DD-r2SCAN predicts that Re_{Ti} in rutile TiO2 in P4_2/mnm (total magnetic moment 3 μB for q = 0 and 4 μB for q = -1) (remark: the spin is unsure; depends on the cell's size) has a (0/-) thermodynamic transition level above the valence band edge of 3.15 eV and a (0/-) thermodynamic transition level below the conduction band edge of 0.33 eV.
DD-RSH-CAM + a hydrogenic model with r2SCAN's band mass predicts that K_{i} in zinc-blende ZnSe in F-43m (remark: a lower state may be missing; this method missed its lab check) has a (+/0) thermodynamic transition level above the valence band edge of 3.06 eV and a (+/0) thermodynamic transition level below the conduction band edge of 0.02 eV.
r2SCAN+rVV10+SOC predicts that substitutional Al on the Se site in freestanding InSe monolayer (remark: the same atoms are lower as another defect; such values missed their lab check) has a (+/0) thermodynamic transition level above the valence band edge of 0.59 eV, a (+/0) thermodynamic transition level below the conduction band edge of 1.46 eV and a (+1/0) charge transition level relative to the vacuum level of -5.65 eV.
HSE06 gives interstitial Mo in alpha-Al2O3 in R-3c (net spin 3 μB at charge +3 and 2 μB at charge +2) (remark: the same atoms are lower as another defect) a (3+/2+) thermodynamic transition level above the valence band edge of 2.90 eV and a (3+/2+) thermodynamic transition level below the conduction band edge of 5.22 eV.
r2SCAN predicts that a N_{C}-S_{C} pair in 4H-SiC in P6_3mc (most favourable atomic arrangement for each defect charge) (remark: not checked against measurements) has a (+/0) thermodynamic transition level above the valence band edge of 2.51 eV, a dε(+1/0)/dP, referenced to the VBM of 4 meV/GPa and a d[E_C − ε(+1/0)]/dP of -2 meV/GPa.
r2SCAN gives Au_{Ge} in argutite (GeO2) (most favourable atomic arrangement for each defect charge) (remark: not checked against measurements) a (+/0) thermodynamic transition level above the valence band edge of 1.19 eV, a dε(+1/0)/dP, referenced to the VBM of 26 meV/GPa and a d[E_C − ε(+1/0)]/dP of 26 meV/GPa.
DD-r2SCAN gives Ni_{Al} in rhombohedral AlLaO3 (total magnetic moment 1 μB for q = 0 and 2 μB for q = -1) a (0/-) thermodynamic transition level above the valence band edge of 1.73 eV and a (0/-) thermodynamic transition level below the conduction band edge of 4.51 eV.
r2SCAN with HSE06 band edges gives Pb_{B} in zinc-blende BP (remark: not converged with the cell's size; spin-orbit coupling matters here, and is left out; may be too deep; only probably shallow; this method missed its lab check) a (+/0) thermodynamic transition level above the valence band edge of 1.84 eV and a (+/0) thermodynamic transition level below the conduction band edge of 0.12 eV.
HSE06 gives a Sb_{Si}-C_{i} pair in diamond cubic Si (most favourable atomic arrangement for each defect charge) a (0/-) thermodynamic transition level above the valence band edge of 1.04 eV, a dε(0/-1)/dP, referenced to the VBM of -14 meV/GPa and a d[E_C − ε(0/-1)]/dP of -4 meV/GPa.
r2SCAN gives S_{O} in beta-Ga2O3 (on O bonded to 3 Ga at 1.91 Å on average, magnetization 0 μB per cell at charge +2 and 1 μB per cell at charge +1) (remark: one charge is never the lowest (negative U); this method missed its lab check) a (2+/+) thermodynamic transition level above the valence band edge of 0.90 eV and a (2+/+) thermodynamic transition level below the conduction band edge of 2.12 eV.
HISS gives O_i defect in amorphous Ga-Zn oxide, cation ratio Ga:Zn = 1:5 (at a site where it relaxes in charge state 0 to a peroxide ion, with O–Zn bonds of 1.93 and 2.08 Å on one O and 1.94 and 1.98 Å on the other) (remark: a learned potential made the glass; not checked against measurements, and a related check on crystals missed; a single hole may be bound too weakly; one site in one model; includes a lasting rearrangement of the glass; a lower form of another sort isn't counted) a (-/2-) thermodynamic transition level above the valence band edge of 0.81 eV.
HSE06 predicts that Hf on Ce's site in ceria (CeO2) in Fm-3m (remark: spin-orbit coupling matters here, and is left out; less sure for a partly filled d or f shell; r2SCAN misplaces the host's 4f levels; the host's gap may be too narrow) has a (3+/2+) thermodynamic transition level above the valence band edge of 0.94 eV, a (3+/2+) thermodynamic transition level below the conduction band edge of 2.69 eV, a (2+/0) thermodynamic transition level above the valence band edge of 1.50 eV and a (2+/0) thermodynamic transition level below the conduction band edge of 2.13 eV.
DD-r2SCAN gives a P_{Si}-V_{N} pair in beta-Si3N4 (on N bonded to 3 Si at 1.74 Å on average, magnetization 1 μB per cell at charge +1 and 0 μB per cell at charge 0) (remark: one charge is never the lowest (negative U)) a (+/0) thermodynamic transition level above the valence band edge of 2.14 eV and a (+/0) thermodynamic transition level below the conduction band edge of 4.81 eV.
r2SCAN predicts that Ca on Zr's site next to Nb on Zr's site in monoclinic ZrO2 in P21/c (in its lowest form at each charge) (remark: the pair may not be bound; not checked against measurements) has a (2-/3-) thermodynamic transition level above the valence band edge of 4.11 eV, a dε(-2/-3)/dP, referenced to the VBM of 33 meV/GPa and a d[E_C − ε(-2/-3)]/dP of -33 meV/GPa.
HSE06 predicts that Co_{i} in ZrHfO4 in Cmmm (remark: a lower state may be missing; less sure for a partly filled d or f shell; a charge may not be stable; the host's gap may be too narrow; this method missed its lab check) has a (4+/3+) thermodynamic transition level above the valence band edge of 0.29 eV and a (4+/3+) thermodynamic transition level below the conduction band edge of 5.07 eV.
DD-r2SCAN gives a P_{N}-Ga_{i} pair in hexagonal GaN (most favourable atomic arrangement for each defect charge) (remark: not checked against measurements) a (3+/+) thermodynamic transition level above the valence band edge of 2.26 eV, a dε(+3/+1)/dP, referenced to the VBM of 13 meV/GPa and a d[E_C − ε(+3/+1)]/dP of 25 meV/GPa.